Simulation summary

Calculations on Li(H2SeO3)(HSeO3) in Pc with PBE+D3 yield an a-axis lattice constant of 5.467 Å, a lattice parameter b of 7.907 Å, a cell length c of 7.087 Å and a lattice parameter β of 122.31 deg.